Calculated properties

Q: What does HISS give for NaH3O2 (space group Pbca)?
A: The CBM effective mass is 0.51 m₀.

Task: estimate the PBEsol result for a (10-11) film of PtAg (~9 Å thick ({20-21} of the parent hexagonal lattice), outermost Ag replaced by Cu).
Answer: mean distance to the closest neighbouring atom 2.634 Å, thickness between the outermost atoms 8.600 Å and minimum distance d_min from a substitution site to any atom in the rest of the slab 2.515 Å

Q: What does PBEsol give for a (110) film of NiCu4 (parent-cubic {210} orientation, thickness of about 8 Å, with replacement of the outermost copper by cobalt)?
A: The workfunction is 4.36 eV.

Q: What does LDA give for Mg3Sn5O8 (space group Cmm2)?
A: The directionally averaged hole effective mass (harmonic mean) is 0.605 m₀.

Task: estimate the MACE-MPA-0 (machine-learned potential) result for Hf2SiGeO8 (space group I-4m2).
Answer: average volume per atom 11.4 Å3/atom

Q: What does r²SCAN give for a (100) film of Au6AgIn2 (about 9 Å thick, with Cd for the outermost In)?
A: The workfunction is 4.39 eV.

Task: estimate the HSE06 result for Pt8ZrSn7 (space group Pmm2) (intermediate defect pair).
Answer: average DOS within approximately ±0.4 eV of the Fermi level 0.306 states/eV per atom

Task: estimate the r2SCAN+rVV10 result for V2CrGaO6 (space group R3).
Answer: maximum local spin moment 2.428 μB